Task: estimate the rev-vdW-DF2 result for Mo(cyclo[CCHCHCHCH]) adsorbed on Mo(111).
Answer: shortest bond from adsorbate Mo to surface Mo 2.48 angstrom, shortest adsorbate-to-substrate C–Mo bond distance 2.17 angstrom, maximum C-C bond length within the adsorbate 1.46 angstrom and largest Mo-C bond length inside the adsorbate 2.61 angstrom